Simulation summary

RbCaAsO₄ (Cmcm) by r2SCAN => formation enthalpy -2.23 eV per atom
Cu₂PdI₄ (I4/m) by HSE06+D3 => formation enthalpy -0.22 eV per atom
YMnNi (P2₁/m) by r2SCAN => formation enthalpy -0.25 eV per atom
delafossite CuGaO2 (R-3m), no spin by r2SCAN => formation enthalpy -1.51 eV per atom
CaGaSiH (P3m1) by r2SCAN => formation enthalpy -0.46 eV per atom
SrMgSiSe4 (Ama2) by PBE => formation enthalpy -1.17 eV per atom
CsReH₇ (P4/mmm) by r2SCAN => formation enthalpy -0.13 eV per atom
CsTlF₂ (R3̄m) by r2SCAN+rVV10 => formation enthalpy -2.36 eV per atom